Computed values

chalcopyrite copper indium sulfide, Ag replacing Cu (Ag_Cu), substituted fraction x = 1/8 by PBEsol+D3 (remark: doubtful: it includes the strain energy of another functional's geometry) => energy of substitution 0.36 eV